formula & symmetry & system & theory & remark & result \\
\hline
gaseous Ti(NCO)4⁺ & - & doublet, cation of: tetrakis(isocyanato)titanium & ωB97X-D3(BJ) & - & zero-point energy 1.428 eV \\
gaseous WF2Cl2⁻ & - & doublet, anion of: dichlorodifluorotungsten & ωB97M-V//ωB97X-D3(BJ) & - & quartet-state electronic energy with respect to the doublet state 0.19 eV \\
adsorbate-free Co(0001) & - & reaction MoOCl4 → MoOCl3* + Cl* (dissociative adsorption), 0.84 nm² surface cell & transition-state theory on r²SCAN+rVV10 & this method missed its lab check on barriers; a lower path may exist & log10(k/s⁻¹) from the adsorbed state at 100 °C 10.8; log10(k/s⁻¹) from the adsorbed state at 200 °C 11.1; log10(k/s⁻¹) from the adsorbed state at 300 °C 11.3; log10(k/s⁻¹) from the adsorbed state at 400 °C 11.5 \\
cyclo[C(CHCH$_2$)CHCHCHCHCH]* + O* → cyclo[C(CHCH)CHCHCHCHCH]* + OH* on Ru(10$\bar{1}$1) & - & - & RPBE//rev-vdW-DF2 & - & activation barrier from reactants adsorbed at infinite separation 1.50 eV \\
a-Al$_2$O$_3$ (7.2 OH/nm²) & - & reaction Mo(cht)(CO)3 → Mo(cht)(CO)2* + CO (Mo(cht)(CO)3 = tricarbonyl(cycloheptatriene)molybdenum) at a full inhibitor layer of (dimethylamino)trimethylsilane (bound by SiMe3(NMe2) + H* → SiC3H9* + C2H7N; 2.7 per nm²), less one molecule per cell,, 1.11 nm² supercell & rev-vdW-DF2//r²SCAN+rVV10 & not checked against measurements; an unconfirmed saddle; one patch of a glass that a learned potential made; the slab has a lower form & transition-state energy relative to the separated reactants 0.87 eV; reaction barrier from the adsorbed state 1.70 eV; inhibitor-induced shift in transition-state energy (inhibited minus uninhibited surface, each at its best site) 0.44 eV \\
phosphosilicate glass with one P to eight Si (modelled as Si32P4O74) & - & reaction P-O + H2O → P-OH + H-O of one molecule with one P-O bond, mean over 3 typical bonds & rev-vdW-DF2 on r²SCAN+rVV10 geometries & barely checked against measurements; the glass is a bond-switching model; probably about 0.2 eV too low, to judge by coupled cluster on molecules; the H passes by way of another atom; at some sites a higher saddle may lie on the way & E$_{TS}$ (vs. free gas + empty glass) 1.35 eV \\
beta-Si3N4 & P63/m & Y on Si's site, net spin 1 μB at charge -2 and 0 μB at charge -3, in a metastable form at charge -2 & DD-r²SCAN & one charge is never the lowest (negative U); such values missed their lab check & Franck–Condon energy E$_{FC}$ in final charge state -2, from the ground-state geometry of initial charge state -3 2.01 eV; dimensionless Huang–Rhys coupling constant S for the defect relaxing in charge state -2 from its charge -3 geometry 45; effective phonon energy ħΩ in charge state -2, along the -2/-3 configuration coordinate 42 meV; Franck–Condon energy E$_{FC}$ in final charge state -3, from the ground-state geometry of initial charge state -2 1.82 eV; dimensionless Huang–Rhys coupling constant S for the defect relaxing in charge state -3 from its charge -2 geometry 44; effective phonon energy ħΩ in charge state -3, along the -2/-3 configuration coordinate 39 meV \\
O-site vacancy in 1:2 Ga:Zn amorphous oxide (cation atomic ratio) & - & 156-atom model no. 1, E$_F$ = E$_{CBM}$, chemical potential from ½O$_2$ & r2SCAN meta-GGA & a learned potential made the glass; not checked against measurements & ΔE$_f$(min) + ΔE$_m$(long-range) for charge state +2 4.10 eV \\
α-quartz SiO2 & P3221 & As on Si's site next to P on Si's site, charge +1, spin 1/2, about C1 symmetry, nucleus: Si with 4 O at 1.60 to 1.64 Å, 3.19 Å from the atom with the most spin & PBEsol on HSE06 geometries & this charge is never the stable one; the isotropic part lacks core polarization & isotropic part of the ²⁹Si hyperfine tensor -28.3 MHz; anisotropic part b of the silicon-29 hyperfine interaction (where A∥ = a + 2b) -1.94 MHz \\
antipolar orthorhombic Hf$_{0.5}$Zr$_{0.5}$O$_2$ (Pbca) with 3.12 cat.% Ga, 3.12 cat.% Sc and charge-compensating oxygen vacancies (1.56% of O sites) & - & stress-free, Hf$_{15}$Zr$_{15}$GaScO$_{63}$ SQS supercell, one configuration & DFT (PBEsol) & not checked against measurements & pseudocubic short-axis length 5.003 Å; median of the three pseudocubic lattice parameters 5.061 Å; maximum pseudocubic lattice parameter 5.220 Å \\
amorphous ternary oxide containing gallium and zinc in a mole ratio of 1 to 5 & - & O atom (bonded to 4 Zn; 3.20 Å from the defect) at interstitial H (charge -1; as H on metal; nearest metals Zn at 1.6 Å, Zn at 1.7 Å, Zn at 2.2 Å, Zn at 2.8 Å and Zn at 3.2 Å) & LAK on r²SCAN geometries & such values missed their lab check; a learned potential made the glass; usually not the lowest form at this charge; includes a lasting rearrangement of the glass & oxygen-17 quadrupolar coupling C_Q 1.32 MHz \\
interstitial O in amorphous In-Ga-Zn oxide (In:Ga:Zn = 1:3:6) & - & at a site where it rests at charge 0 as a peroxide ion, with O bonded to Zn at 1.96 Å, Zn at 1.98 Å, and O bonded to Zn at 2.01 Å, Zn at 2.07 Å & HISS & a learned potential made the glass; not checked against measurements, and a related check on crystals missed; a single hole may be bound too weakly; one site in one model & (2-/-) defect level below the bottom of the conduction band 1.87 eV; (2-/-) defect level above the top of the valence band 1.75 eV \\
Mo(100) + 5.1 F/nm² (adsorbed on the bare surface) & - & reaction F(g) → F(surface), 0.79 nm² surface cell & r²SCAN+rVV10 & this method missed its lab check; r2SCAN+rVV10's magnetism here may be an artefact & cumulative average reaction energy up to this coverage, starting from zero -5.45 eV \\
InGaZnO$_4$ in the amorphous phase & - & 12 non-hydroxyl O atoms (those within 4 Å of the defect) at interstitial H (charge -1; as a hydroxyl; nearest metals Zn at 2.2 Å, Ga at 2.2 Å, Ga at 2.6 Å, Zn at 2.8 Å and In at 3.1 Å) & r2SCAN meta-GGA & not checked against measurements; a learned potential made the glass; metals trap two of the electrons, and in HSE06 such forms are almost never as stable as charge +1; includes a lasting rearrangement of the glass; without the cell's charged background, about 0.2 eV higher per unit of positive charge & average O 1s XPS binding-energy shift (initial-state approximation, referenced to the same atoms without the defect) -0.19 eV \\
amorphous SiO2 with one OH group to six Si (modelled as Si36O75H6) & - & one CH4 molecule, at one cell's lowest site, centred 3.3 Å from the nearest atom of the undisturbed glass, closest contact H to O 2.73 Å & r²SCAN+rVV10 & not checked against measurements; the glass is a bond-switching model & incorporation energy relative to the isolated gas species (negative if bound) -0.38 eV; zero-point energy correction to the solution energy 0.04 eV \\
*SiClF → *SiF + *Cl on C54-TiSi$_2$(111) (Si-terminated) & - & - & RPBE//rev-vdW-DF2 & not checked against measurements & reaction energy with each species adsorbed separately 0.35 eV \\